We ran r2SCAN+rVV10 on a (110)-oriented surface of NiSn<sub>6</sub>Bi in C2/m (d<sub>slab</sub> = 3.4 Å) (remark: doubtful) and found that its E<sub>vac</sub> − E<sub>F</sub> is 4.6 eV.
We ran GGA-PBEsol on a (110)-cut slab of LaAgCu (about 8 Å thick, orientation given in the ordered crystal's axes, with yttrium in place of the outermost lanthanum) and found that its E<sub>vac</sub> − E<sub>F</sub> is 2.8 eV.